We ran r2SCAN on orthorhombic CrGe2O8V [Imm2] and found that its mean distance from V to its 6 nearest neighbours is 1.895 Å.